Computed values

PBE+D3(BJ) gives Al3PAs2 [I-4m2, no. 119] (+1.5% strain applied along the [100] axis) a total energy per atom referenced to zero strain of 1.744 meV atom⁻¹ and a σ (uniaxial, tension positive) of 1.684 GPa.
LDA predicts that NbPF [P-6m2, no. 187] has a N(E) within ~0.2 eV of EF of 0.426 states/eV per atom.